First-principles data

According to r²SCAN+rVV10, HBr adsorbed on bare Ru(10-10) (coverage 1.09 per nm², intact) (remark: at best metastable, as a reacted form is lower in r2SCAN+rVV10) has a minimum Br-Ru distance between adsorbate Br and surface Ru of 2.68 Å and a maximum change in Br–H bond length upon adsorption of 0.034 Å.